We ran optB88-vdW//r2SCAN+rVV10 on the reaction [C4H9S]* + WF6 → F* + [C4H9S]WF5 at a full inhibitor layer of butanethiol (bound by BuSH → C4H9S* + ½ H2; 5.6 per nm²) on bare TiN(100) (1.78 nm² cell) (remark: not checked against measurements; in the adsorbed product the ligand only bridges to the surface; other bonds change too; the reference layer relaxed to a lower form) and found that its E(adsorbed products) − E(separated reactants) is 0.64 eV.

When the reaction Mo((CH3)3CNH)(NH2)* → Mo((CH3)3CNH2)(NH)* on Mo/N-terminated β-Mo2N(001) is calculated with RPBE//rev-vdW-DF2 (remark: this method puts whole depositions too far uphill; the program warned about an electronic state), the ΔE$_r$ (each adsorbed species calculated separately) is 0.60 eV.